First-principles data

DFT-HSE06 gives the (Sr_Hf–Vac_O) defect complex in monoclinic HfO2 (space group #14) (charge +1, spin 1/2, on the O site with 3 Hf at a mean 2.08 Å, about C1 symmetry, nucleus: Hf with 7 O at 2.02 to 2.26 Å, 4.19 Å from the atom with the most spin) (remark: this charge is never the stable one) a Voronoi spin population of the atom of 0.001 electrons.